First-principles data

DFT-HSE06 gives a nitrogen dangling bond with two Si neighbours and one Ga neighbour plus an added H atom, near the interface of Si3N4 grown on the polar faces of Al0.25Ga0.75N (d = 1.3 Å into a-Si3N4 from the metal-polar (0001) Al0.25Ga0.75N interface (#1)) (remark: one site in one model; a lower structure may be missing; the defect moves or rebonds away from this site; not checked against measurements) an E_bind(H) referenced to H interstitial 5.7 Å deep in a-Si3N4, EF = EC of Al0.25Ga0.75N, positive for binding of -1.17 eV.